Task: estimate the r²SCAN result for an O atom (bonded to 1 In, 1 Ga and 2 Zn; 2.68 Å from the defect) at an O vacancy (charge +2; the missing O was bonded to 1 In, 2 Ga and 1 Zn; nearest metals Ga at 1.9 Å, Ga at 2.0 Å, Zn at 2.1 Å, In at 2.5 Å and Zn at 3.7 Å) in amorphous InGaZnO4 of low density (5.24 g/cm³) (remark: not checked against measurements; a learned potential made the glass; includes a lasting rearrangement of the glass; without the cell's charged background, about 0.2 eV higher per unit of positive charge; with the core hole its sign may differ).
Answer: ΔEB(O 1s, initial state) with respect to the pristine-film O average 0.34 eV and initial-state ΔBE(O 1s) vs. the same atom without the defect 0.61 eV

Q: What does r2SCAN+rVV10 give for the etch step (*O)3SiCl + HF(g) + H2O(g) → (*O)3SiF + HCl(g) + H2O(g) (HF replacing Cl, with H2O as the proton's relay) on Cl/α-cristobalite SiO2(101) at a coverage of 4.9 nm⁻² (1.63 nm² cell) (remark: so low a frequency is only rough)?
A: The transition-state imaginary frequency ν‡ (lower limit) is 38 1/cm.

Q: What does DD-PBE0 on HSE06 geometries give for a P substitutional on O in monoclinic hafnium oxide (space group P2_1/c) (charge 0, spin 1/2, on the O site with 3 Hf at a mean 2.08 Å, about C1 symmetry, nucleus: O with 3 Hf at 2.06 to 2.17 Å, 2.59 Å from the atom with the most spin) (remark: this charge is never the stable one)?
A: The Fermi contact hyperfine coupling a_iso of ¹⁷O is -13.3 MHz, the electron–nuclear dipolar coupling constant T for ¹⁷O (A∥ = A_iso + 2T) is -5.85 MHz and the net spin within the atom's Voronoi cell is 0.036 electrons.

Q: What does transition-state theory on RPBE//r2SCAN+rVV10 give for the etch step (*Si)2(*SiCl)Si• + BCl3(g) → (*Si)2(*SiCl)SiCl + BCl2(g) (the dangling bond taking Cl from BCl3) on mono-Cl-terminated Si(100)-(2×1) (one Cl bonded to each dimer atom) (1.18 nm² cell) (remark: r2SCAN+rVV10 missed its lab check on barriers; semilocal DFT tends to lower or remove radicals' barriers; the products lie above the transition state)?
A: The log10 of the reaction rate per free site (s⁻¹) from the gas at 1 Torr and 25 °C is -20.8, the log10 of the reaction rate per free site (s⁻¹) from the gas at 1 Torr and 250 °C is -10.8 and the log10 of the reaction rate per free site (s⁻¹) from the gas at 1 Torr and 600 °C is -5.3.